DFT results

We ran PBEsol on a neutral Si vacancy in TaSiAs [P4/nmm] (24-atom cell) and found that its near-Fermi-level density of states (DOS, window half-width ≈ 0.4 eV) is 0.324 states/eV per atom. When a neutral Al vacancy (next to 10 Al and 2 Ni) in Ni2Al5 [C2/m] (28-atom cell) is calculated with TPSS, the near-Fermi-level density of states (DOS, window half-width ≈ 0.4 eV) is 0.362 states/eV per atom. We ran AM05 on pyrite-type PtBi₂ and found that its near-Fermi-level density of states (DOS, window half-width ≈ 0.4 eV) is 0.360 states/eV per atom. We ran r2SCAN+rVV10 on NbO [Pm3̄m, cubic] and found that its near-Fermi-level density of states (DOS, window half-width ≈ 0.4 eV) is 0.351 states/eV per atom. When B substituting for C in Si2CGe [P-4m2] (25% B) is calculated with MS2, the near-Fermi-level density of states (DOS, window half-width ≈ 0.4 eV) is 0.206 states/eV per atom. We ran r2SCAN+rVV10 on V_Se[0] in TiSSe [P3m1, trigonal] (simulation box of 27 atoms) and found that its near-Fermi-level density of states (DOS, window half-width ≈ 0.4 eV) is 0.355 states/eV per atom. When Au [Fm-3m] is calculated with RPBE, the near-Fermi-level density of states (DOS, window half-width ≈ 0.4 eV) is 0.326 states/eV per atom, the shear modulus (VRH average) is 22.88 GPa, the E_Hill is 64.58 GPa, the second-order elastic constant C11 is 137.2 GPa, the second-order elastic constant C12 is 113.8 GPa and the second-order elastic constant C44 is 35.78 GPa. Experimentally, Au (Fm-3m) has a shear modulus of 27 GPa (polycrystal, pure, annealed), a Young's modulus of 78 GPa (293 K), a C11 of 192.44 GPa (single crystal, 296.5 K), a C12 of 157 GPa (single crystal, 298 K, adiabatic) and a C44 of 42 GPa (fcc, 298 K). We ran PBE on the (001) surface of Sc₂Pt [Pnma, orthorhombic] (8.3 Å slab) and found that its near-Fermi-level density of states (DOS, window half-width ≈ 0.4 eV) is 1.098 states/eV per atom. When V_W[0] (site 2 of 2) in ordered W₀.₇₅Mo₀.₂₅ [P2/m, monoclinic] (simulation box of 32 atoms) is calculated with PBEsol, the near-Fermi-level density of states (DOS, window half-width ≈ 0.4 eV) is 0.529 states/eV per atom. When SnSb [P63/mmc] is calculated with PBE, the near-Fermi-level density of states (DOS, window half-width ≈ 0.4 eV) is 0.475 states/eV per atom. When Nb₂ZrC₃ [P3̄m1, trigonal] is calculated with PBE, the near-Fermi-level density of states (DOS, window half-width ≈ 0.4 eV) is 0.317 states/eV per atom. When SnSi₇C₆Ge₂ [Pm, monoclinic] is calculated with WC, the near-Fermi-level density of states (DOS, window half-width ≈ 0.4 eV) is 0.111 states/eV per atom.